Simulation summary

* Ga at the coincidence-site-lattice (CSL) interface of Cu(111) and trigonal Ta₂N(0001) with Ta termination, lowest-energy site, one solute atom per 0.72 nm², 13:9 surface unit cell match, twist angle 13.9°, Ta₂N strain -1.2% and -1.2%: DFT-r2SCAN (remark: an idealized interface, with no sites tried inside the Ta2N) shortest Ga-Cu distance from the solute 2.40 Å, shortest Ga-Ta distance from the solute 2.72 Å, Bader charge of the Ga solute -0.03 e, Voronoi volume of the Ga solute 12.8 Å³